First-principles data

ordered Zn₀.₂₅Hg₀.₇₅Te (R3m)
functional: MS-PBEl
remark: doubtful: it includes the strain energy of another functional's geometry
energy of formation: -0.3 eV per atom

ordered HgSe₀.₅Te₀.₅ (I4̄2d)
functional: r2SCAN
energy of formation: -0.2 eV per atom

Ba6 S1 Se1 Te4 (C2/m)
functional: PBEsol
energy of formation: -1.9 eV per atom

TiNbSiC (P63mc)
functional: r2SCAN+SOC
energy of formation: -0.8 eV per atom

HfPt2Te6 (R-3)
functional: r2SCAN+D3(BJ)
energy of formation: -0.5 eV per atom

La1 Sb2 Sr1 Zn2 (P3̄m1)
functional: PBEsol
energy of formation: -0.7 eV per atom

As1 Na1 Sn1 (R3m)
functional: MS2
energy of formation: -0.3 eV per atom

Y2RuCoZn (Imm2)
functional: r2SCAN+rVV10
energy of formation: -0.3 eV per atom

N3 Nb1 Zr2 (P3̄m1)
functional: HSE06
remark: doubtful: it includes the strain energy of another functional's geometry
energy of formation: -1.6 eV per atom

Ca2 Pd2 Zn1 (Immm)
functional: optB88-vdW
remark: doubtful: it includes the strain energy of another functional's geometry
energy of formation: -0.8 eV per atom

L12 ZrPt₃ (Pm3̄m)
functional: r2SCAN+rVV10
energy of formation: -1.1 eV per atom
experimental value: ZrPt3 (P63/mmc): formation enthalpy -552 kJ/mol, or -1.43 eV/atom (298 K)

Ga1 Sr1 Y1 (I4/mmm)
functional: BEEF-vdW
energy of formation: -0.3 eV per atom